DFT results

HSE06+D3 gives HfP2O6ClF (P3m1) (remark: doubtful: the cell and its end members may not have kept one structure) a formation energy referenced to the P3̄m1 phases of HfP₂O₆F₂ and HfP₂O₆Cl₂ of -7.709 meV atom⁻¹.